DFT results

Compound, Symmetry, Case, Theory, Remark, Net spin moment of the cell [μB], Largest spin moment on one atom [μB]
NaYS2, R-3m, "neutral Y vacancy, 28-atom cell", LDA, "doubtful: the moment doesn't fit the electron count, so bands are partly filled on this k-mesh", 2.799, 0.395
Sr₂GaSbO₆, P4/mbm, "V_Ga⁰ defect, supercell size: 40 atoms", PBEsol, "doubtful: the moment doesn't fit the electron count, so bands are partly filled on this k-mesh", 1.71, 0.167